crystal  case  functional  remark  isotropic ²⁹Si hyperfine coupling a [MHz]  axial ²⁹Si hyperfine coupling b (A∥ = a + 2b) [MHz]
4H-SiC  C vacancy defect neighboring a vanadium-on-Si substitution, 4H polytype, charge +2, spin 1/2, on the hexagonal site of C and the quasi-cubic site of Si, about Cs symmetry, nucleus: Si with 4 C at 1.88 to 1.90 Å, 3.23 Å from the atom with the most spin, mean of 2 alike  DD-PBE0 on HSE06 geometries  the isotropic part lacks core polarization  -12.4  -0.90
Si  Bi–vacancy pair (E center), charge 0, spin 1/2, about Cs symmetry, nucleus: Si with 4 Si at 2.36 Å, 6.66 Å from the atom with the most spin  DD-PBE0 on HSE06 geometries  the ground state is unsure; may be spin-contaminated; rough, as it's sensitive to the k-mesh; the isotropic part lacks core polarization  16.6  3.41